Calculations on CaMg<sub>14</sub>CoO<sub>16</sub> [#123] (at 600 K) with r2SCAN+U yield a cubic anharmonic force as a percentage of the harmonic force at classical thermal displacements of 18 and a percentage of the inverse lifetime of heat-carrying phonons due to four-phonon collisions of 8. Calculations on CaTiTeO6 [P312] (at 300 K) with r²SCAN yield a cubic anharmonic force as a percentage of the harmonic force at classical thermal displacements of 14, a percentage of the inverse lifetime of heat-carrying phonons due to four-phonon collisions of 4 and a coherence contribution to lattice thermal conductivity in percent of 3. With r²SCAN, we obtain for orthorhombic BaSi<sub>2</sub> [#62] (at 600 K) a cubic anharmonic force as a percentage of the harmonic force at classical thermal displacements of 28, a percentage of the inverse lifetime of heat-carrying phonons due to four-phonon collisions of 8 and a coherence contribution to lattice thermal conductivity in percent of 18. Calculations on rhombohedral AlF<sub>3</sub> (at 300 K) with r²SCAN yield a cubic anharmonic force as a percentage of the harmonic force at classical thermal displacements of 14, a percentage of the inverse lifetime of heat-carrying phonons due to four-phonon collisions of 7 and a coherence contribution to lattice thermal conductivity in percent of 3.